{"formula": "Cu2AgPS4", "sg": "Pmn21", "xc": "MN12-SX", "calculated widest gap near the Fermi level [eV]": 2.596, "calculated gap between filled and empty levels [eV]": 2.596}
{"formula": "FePt2Ni6", "sg": "C2/m", "case": "(001) surface, 7.2 Å film", "xc": "DFT (PBEsol)", "density of states within about 0.2 eV of the Fermi level [states/eV per atom]": 1.268, "spin polarisation near the Fermi level [%]": -64.80, "largest spin moment on one atom [μB]": 2.876}
{"formula": "Hf2SnS5Se", "case": "sheet", "xc": "HSEsol", "electron affinity [eV]": 5.31}
{"formula": "copper sesquioxide", "sg": "Cmmm", "xc": "DFT (PBEsol)", "density of states within about 0.4 eV of the Fermi level [states/eV per atom]": 0.644, "spin polarisation near the Fermi level [%]": -2.59, "largest spin moment on one atom [μB]": 0.180}